Simulation summary

crystal, symmetry, functional, result
tetragonal KSrTa2O6, P4/mmm, "r2SCAN, from the optical spectrum", free-carrier plasma energy 3.86 eV
hexagonal Li3Sc3Ge2As, P-62m, r2SCAN, computed E_g 0.00 eV